First-principles data

(101) surface of α-cristobalite SiO₂ with 4.9 Q³ silanols/nm², band of the scissor of OH2 bonded to La (one mode per cell) at the reacting site before the step La-O-H* + HfCl4 → La-O-HfCl3* + HCl (earlier: LaCp3 binds at O-H and loses Cp as CpH, then H2O replaces the grafted group's Cp with OH, releasing CpH (twice)), 1.6 nm² per periodic cell | rev-vdW-DF2 (remark: not checked against measurements; other bonds also changed, which the equation doesn't show) | out-of-plane IR intensity per cell 33 km/mol